Q: What does EAM (force field) give for Ni2AgCu5 (space group Pmm2) (-1% uniaxial strain along [100])?
A: The volume is 12.5 Å³/atom.

Task: estimate the r2SCAN+rVV10 result for rhombohedral Ga3B4N4P3 (space group R3m).
Answer: volume 11.3 Å³/atom